With RPBE, we obtain for migration of Ta atoms through the bulk iridium lattice (remark: the same calculation in r2SCAN missed its lab check) an E(substitutional Ta) − E(most stable Ta state there) of 0.00 eV and an energy of the Ta_Ir–V_Ir pair relative to the most stable Ta state there of 1.46 eV.
Calculations on the band of the antisymmetric Si-H stretch of SiH2 bonded to two Ge (one mode per cell) at the reacting site before the step SiH2* → Si* + H2(g) (bridging the two atoms of one dimer (Ge and Ge)) on Si(001)-(2×1) with its outermost layer of Ge, otherwise H-terminated (computational cell 2.4 nm² in area) with DFT (PBEsol) (remark: not checked against measurements; rough, from few k-points) yield a per-cell infrared absorption intensity summed over x and y in the surface plane of 96 km/mol.
Calculations on a single Al adatom at an A step (with a square microfacet) of Pd(111) with DFT (PBEsol) (remark: the adatom is metastable, as it's lower once it enters or rearranges the surface) yield an energy at the lower step edge relative to the terrace of -1.122 eV.
With HISS, we obtain for a vacancy on the nitrogen sublattice paired with a beryllium dopant on a gallium site in wurtzite gallium mononitride in No. 186 (N↑ − N↓ equivalent to 1 μB at q = +1 and 0 μB at q = 0) (remark: one charge is never the lowest (negative U); from an extrapolated curve; such barriers missed their lab check, and real ones can be far lower) a height of the crossing point above the initial-state minimum in the configuration coordinate diagram, hole capture at q = 0 of 0.04 eV.
With hybrid DFT (HSE06), we obtain for the oxygen vacancy with added fluorine near the interface between Al₂O₃ and (001) germanium (depth 0.4 Å into a-Al₂O₃ above interface 1, the upper Ge(001) face) (remark: one site in one model; includes a wider rearrangement of the stack; its depth differs with its charge; not checked against measurements) a F dissociation energy to an interstitial site 5.1 Å into a-Al₂O₃, E_F at the Ge CBM (positive if bound) of 0.59 eV.
With RPBE//rev-vdW-DF2, we obtain for AlCl₂I(ads) on Ni₂Al₃(101̄1) with Al termination (remark: the same calculation in rev-vdW-DF2 missed its lab check) an adsorption energy E_ads (negative = bound) of -1.89 eV and a formation energy relative to Al(s), HCl(g), HI(g) and H₂(g) of -4.70 eV.
Calculations on an O atom (neighbours Ga at 1.87 Å (which has 4 O), Ga at 1.88 Å (4 O), Zn at 1.93 Å (4 O); 2.53 Å from the defect) at an O vacancy (charge 0; the missing O was bonded to 2 Ga and 1 Zn; nearest metals Ga at 1.6 Å, Ga at 1.6 Å, Zn at 2.3 Å, Ga at 2.9 Å and Ga at 3.2 Å) in Ga-Zn-O in the amorphous phase (Ga:Zn at. ratio 5:1) (spectrum broadened by 1 eV, photon energies calibrated using the experimental ZnO peak) with LAK with a full core hole on r2SCAN geometries (remark: such values missed their lab check; a learned potential made the glass) yield an O K-edge XANES onset energy at σ = 0.25 Mb of 532.82 eV, a center of gravity of the O K-edge absorption from 528 to 548 eV of 538.72 eV, an E_peak (O K-edge XAS, peak 1 of 3) of 534.2 eV, an O K-edge absorption peak energy (2nd of 3 peaks) of 537.4 eV and an O K-edge photoabsorption peak location (no. 3 of 3) of 545.2 eV.
Calculations on substitutional Al on the Ga site plus added F near the a-SiO₂/a-InGaZnO₄ heterointerface (interface model 2) (4.1 Å into the a-InGaZnO₄ from interface 1) with DFT (r2SCAN) (remark: one site in one model; a metastable level in HSE06; the glass itself may hold the carrier; includes a wider rearrangement of the stack; involves a charge at which the stack's own anions bond to each other; the same calculation in HSE06 missed its lab check) yield a +1/0 CTL referenced to the VBM of amorphous InGaZnO₄ of 0.29 eV.
With DFT (r2SCAN), we obtain for a normal Ga-O bond near the interface of a-SiO₂ on beta-Ga₂O₃(2̄01) (0.0 Å into the β-Ga2O3 from interface 1, total charge 0, reaction: Ga-O + NH3 → Ga-NH2 + H-O) (remark: one path at one site in one model; not checked against measurements) an energy barrier from the initial state to the transition state of 0.73 eV, an energy of the transition state relative to the final state of 0.34 eV and an E_FS − E_IS of 0.39 eV.
With PBEsol on HSE06 geometries, we obtain for Zr on Y's site next to interstitial H in cubic Y2O3 in Ia-3 (charge -1, spin 1/2, on the Y site with 6 O at a mean 2.28 Å, about C1 symmetry, nucleus: Zr with 6 O at 2.15 to 2.26 Å, part of the defect and with the most spin) (remark: hardly checked against measurements for such a metal; much of the isotropic part may be the PAW potential's error; the isotropic part is numerically unsure by about 3 MHz; the orbital term is left out, and may be large; the isotropic part lacks core polarization) an a_iso(⁹¹Zr) of -70.4 MHz.
Calculations on Sr on Hf's site next to Zr on Hf's site in monoclinic HfO2 in P21/c (charge -1, spin 1/2, about C1 symmetry, nucleus: Hf with 7 O at 2.04 to 2.21 Å, 3.09 Å from the atom with the most spin) with hybrid DFT (HSE06) yield a Voronoi spin population of the atom of -0.004 electrons and a d contribution to the site's PAW-sphere spin magnetisation of -0.003 electrons.
With ωB97M-V/SMD//B3LYP-D4, we obtain for the cleavage of the Ge-H bond of Ge(SiH₃)₃-H (a cluster model of SiGe) by OH⁻ with N(CH₃)₄⁺ in aqueous solution (direct mechanism with no adduct intermediate, 3 additional explicit waters, preformed etchant complex at 1 mol/L) (remark: this method missed its lab check; in ωB97M-V/SMD it lies below a neighboring minimum, so is no barrier from that side) a free energy of the hydrogen-transfer transition state TS2 with respect to the isolated reactants at 25 °C of 112.6 kJ mol⁻¹.
Calculations on an O atom (bonded to 4 Zn at 1.94 to 2.06 Å) (the lower in coupling of 2 such) in Ga-Zn-O in the amorphous phase (Ga:Zn at. ratio 1:5) (quenched structure 4, no defects) with LAK on r2SCAN geometries (remark: such values missed their lab check; a learned potential made the glass; the sign means little, as η is near 1) yield a C_Q (e²qQ/h) of ¹⁷O of -2.80 MHz.
Calculations on the band of the rock of CH3 bonded to Si (the 3rd highest in wavenumber of 3 such; one mode per cell) at the reacting site before the step O-SiMe3* + ZnEt2 → O-ZnEt* + SiMe3Et (earlier: SiMe3(NMe2) binds at O-H and loses NMe2 as HNMe2) on Q³ α-cristobalite SiO₂(101) surface (4.9 SiOH nm⁻²) (computational cell 1.6 nm² in area) with DFT (PBEsol) (remark: such values missed their lab check in r2SCAN+rVV10; less sure, as it couples to atoms that were held) yield a harmonic vibrational frequency of 640 1/cm.
With DLPNO-CCSD(T)/CBS//B3LYP-D4 plus ωB97M-V/SMD solvation, we obtain for the aqueous cleavage of the Si-Si bond of Si(SiH3)(OH)2-SiH3 (a cluster model of silicon) by OH⁻ (4 further explicit waters, etchant at 1 mol/L, associative path) (remark: this method missed its lab check) a ΔG‡(25 °C, largest rise from reactants or any earlier minimum) of 60.7 kJ mol⁻¹ and a log₁₀(k_TST/s⁻¹) per bond (25 °C, [etchant] = 1 M) of 2.2.
Calculations on the etch step *PH2 + *PH → *P + PH3(g) (PH3 forming from PH2 and a neighbouring PH; once the site has reacted with 3 HF) on clean (110) surface of InP (periodic surface cell, 1.47 nm² in area) with RPBE//r2SCAN+rVV10 (remark: not checked against measurements; a higher saddle may lie on the way; the initial surface may have a lower form; the reference surface relaxed to a lower form; the saddle covers only a later part of the step; the saddle covers only part of the step) yield an E_TS − E_products(ads) of 0.37 eV.
With BEEF-vdW on rev-vdW-DF2 geometries, we obtain for an ordered monolayer of the thiol C2H6S (R-SH → RS* + ½ H2, R = ethyl) on bare NiAl(110) (4.33 molecules per nm², 1 per cell) (remark: this kind of calculation missed its lab check; such changes were mostly too negative) a ΔWF upon coating of -1.11 eV.
With BEEF-vdW on rescaled rev-vdW-DF2 geometries, we obtain for Hf in place of one Ti atom 4.6 Å below the Si/Ti-terminated C54-TiSi2(131) surface (axes a < b < c) (remark: the same calculation in rev-vdW-DF2 missed its lab check on pure metals) an energy to replace one titanium atom with hafnium using the elemental solids as reservoirs of 0.38 eV.
Calculations on the polar Pca2₁ phase of Hf₀.₅Zr₀.₅O₂ with 6.25 cat.% Lu and compensating vacancies on 1.56% of O sites ((001) film with ε_xx = ε_yy = +2% in the film plane, one Hf₁₅Zr₁₅Lu₂O₆₃ SQS supercell, homogeneous reversal via space group Pbcm, O atoms traversing the cation planes) with DFT (PBEsol) (remark: the same calculation in r2SCAN+rVV10 missed its lab check; real films switch at far lower fields) yield a forward intrinsic coercive field (maximum-slope estimate from the switching path) of 16.9 MV/cm and an intrinsic E_c from the steepest slope of the path (backward) of 16.1 MV/cm.
Calculations on gaseous SbH2(NiPr2) (name: (diisopropylamido)dihydridoantimony) with binary-encounter-Bethe (BEB) theory on G0W0 levels//ωB97X-D3(BJ) (remark: not checked against measurements) yield a total electron ionization cross section at 10 eV of 0.534 Å², a total electron ionization cross section at 12 eV of 1.43 Å², a total electron ionization cross section at 15 eV of 4.35 Å², a total electron ionization cross section at 20 eV of 10.4 Å², a total electron ionization cross section at 30 eV of 18.7 Å² and a total electron ionization cross section at 50 eV of 25.0 Å².
With rev-vdW-DF2, we obtain for the reaction [CH₃][N]1[Si]2[N]([CH₃])[C]12[CH₃]* → cyclo[C(CH₃)(NCH₃)N(CH₃)Si]* on Ni(111) (remark: further bonds break past the saddle) a TS Si···N distance (bond cleavage) of 2.56 angstrom, an imaginary frequency of the transition state (magnitude, rigid slab) of 76 1/cm, a q_Bader(ads) at the TS of 0.66 e and a zero-point vibrational energy correction to the forward reaction barrier of 0.00 eV.
With PBEsol on HSE06 geometries, we obtain for a vacancy on the nitrogen sublattice paired with a magnesium dopant on a boron site in hexagonal boron nitride (at the measured lattice, charge -1, spin 1/2, about Cs symmetry, nucleus: Mg with 3 N at 1.91 to 2.34 Å, part of the defect, 2.36 Å from the atom with the most spin) (remark: the isotropic part lacks core polarization) an isotropic hyperfine constant a(²⁵Mg) of -27.7 MHz and a b(²⁵Mg) = (A∥ − a)/2 of -1.49 MHz.
With RPBE//rev-vdW-DF2, we obtain for CH₃CHCH₂ adsorbed on Si-terminated PtSi(011) (axes b < a < c) precovered with 12.7 Pt per nm² (slab area 1.58 × 10⁻¹⁴ cm² per cell) (remark: the same calculation in rev-vdW-DF2 missed its lab check on clean surfaces; the surface itself rearranges; the layer rearranges into a lower form than its reference; the layer has a lower arrangement that the search missed; the layer is metastable) an adsorption energy E_ads (negative = bound) of -0.42 eV.
Calculations on Si on Hf's site near the interface of monoclinic HfO2(001) on amorphous SiO2 (d = 5.8 Å from interface 1 into the monoclinic HfO₂ layer, site with 7 O nearest neighbours) with TASK (remark: one site in one model; a metastable level in HSE06; includes a wider rearrangement of the stack; involves a charge at which the stack's own anions bond to each other; its depth differs with its charge; the same calculation in HSE06 missed its lab check) yield a +2/+1 transition energy with respect to the valence-band top of monoclinic HfO₂ of 0.66 eV.